Calculated properties

LiTiRhSn (F-43m)
functional: DFT (r2SCAN)
remark: doubtful
hole mass (harmonic mean over directions): 0.921 m_e

ScSnIO$_6$ (P312)
functional: DFT (r2SCAN)
remark: doubtful
hole mass (harmonic mean over directions): 0.583 m_e

Fr$_2$Se$_2$S (Cmc2$_1$)
functional: rMS-RPBEl
remark: doubtful: it relaxed to a cell whose proportions differ from the given one's by over 8%
hole mass (harmonic mean over directions): 4.998 m_e
energy of mixing from Fr2Se3 and Fr2S3 in the Cmc21 structure: 19.78 meV/atom

YLu$_3$O$_8$ (Cm)
functional: r²SCAN+D3(BJ)-ATM
remark: doubtful
hole mass (harmonic mean over directions): 2.091 m_e

RbTlSiSe3 (P1)
functional: DFT-PBEsol
hole mass (harmonic mean over directions): 1.239 m_e
shear modulus (Hill average): 6.33 GPa
Young's modulus (Hill average): 16.37 GPa
highest zone-centre vibration of the computed cell: 452.5 cm⁻¹
energy of mixing from Tl2SiSe3 and Rb2SiSe3 in the P-1 structure: -2.269 meV/atom
Poisson's ratio (Hill average): 0.293

TiSiC$_2$ (R3m)
functional: TASK
hole mass (harmonic mean over directions): 1.274 m_e

K$_2$CaMgP$_2$ (P-4m2)
functional: DFT (r2SCAN)
remark: doubtful
hole mass (harmonic mean over directions): 2.154 m_e

CaHgO$_2$ (P6$_3$/mmc)
functional: DFT-PBEsol
hole mass (harmonic mean over directions): 1.187 m_e
shear modulus (Hill average): 16.91 GPa
Young's modulus (Hill average): 47.20 GPa
elastic constant C11: 95.05 GPa
elastic constant C12: 38.85 GPa
elastic constant C13: 57.06 GPa

Sb$_2$PS$_2$ (C2/m)
functional: rVV10
remark: doubtful: the gap is so narrow that the bands may be inverted
hole mass (harmonic mean over directions): 0.301 m_e

BeZnS$_2$ (Pmc2$_1$)
functional: DFT-PBEsol
hole mass (harmonic mean over directions): 0.574 m_e
shear modulus (Hill average): 46.33 GPa
Young's modulus (Hill average): 118.0 GPa
Poisson's ratio (Hill average): 0.274
longitudinal speed of sound in a polycrystal: 6.544 km/s

Cd$_3$Al$_2$GaSb$_3$Te$_3$ (Cm)
functional: DFT (LDA)
hole mass (harmonic mean over directions): 0.089 m_e

MgCdZn$_2$O$_4$ (I-4m2)
functional: DFT (r2SCAN)
remark: doubtful
hole mass (harmonic mean over directions): 0.692 m_e

KBiZr$_2$O$_6$ (P4mm)
functional: DFT (r2SCAN)
remark: doubtful
hole mass (harmonic mean over directions): 1.940 m_e

BaAlGaO$_4$ (Cc)
functional: DFT-PBEsol
hole mass (harmonic mean over directions): 1.612 m_e
shear modulus (Hill average): 37.04 GPa
Young's modulus (Hill average): 96.80 GPa
highest zone-centre vibration of the computed cell: 864.1 cm⁻¹
energy of mixing from BaAl2O4 and BaGa2O4 in the Ama2 structure: 4.543 meV/atom
Poisson's ratio (Hill average): 0.307

Na$_2$TlBiIBr$_5$ (P1)
functional: r²SCAN+D4
hole mass (harmonic mean over directions): 0.971 m_e

Sr3NF3 (P21/m)
functional: DFT-PBEsol
remark: doubtful
hole mass (harmonic mean over directions): 4.452 m_e